formula, symmetry, theory, density of states N(E) averaged over approximately EF ± 0.4 eV [states/eV per atom]
Mo1 Ta2, "P4/mmm, tetragonal", N12, 0.948